DFT results

RPBE on rescaled r2SCAN geometries predicts that (100) cleavage with La replacing Mo atoms at the fracture plane in Mo [Im-3m, no. 229] (1 La per 4 primitive in-plane unit cells (planar density 2.52 × 10¹⁴ cm⁻²), electrically neutral cell, fracture plane between layers initially 1.58 Å apart) (remark: not checked against measurements; may be of another magnetic state) has a W_sep(with La) − W_sep(pure) per La atom for rigid cleavage of -3.42 eV, a maximum traction under rigid separation (estimated at the r2SCAN peak-traction opening) of 28.1 GPa and a peak traction change Δσ_max/σ_max,0 relative to the pure crystal (estimated at the r²SCAN peak opening) of -24.3 %.
PBEsol on rescaled r2SCAN geometries gives cleavage through a sheet of La on Ir sites in the (111) plane of Ir [Fm-3m] (3.91 La per nm² or 1 per 4 primitive cells of the plane, neutral cell, cut between atomic planes 2.22 Å apart) (remark: not checked against measurements; may be of another magnetic state) a W_sep(with La) − W_sep(pure) per La atom for rigid cleavage of -1.71 eV, a maximum traction under rigid separation (estimated at the r2SCAN peak-traction opening) of 32.9 GPa and a peak traction change Δσ_max/σ_max,0 relative to the pure crystal (estimated at the r²SCAN peak opening) of -26.5 %.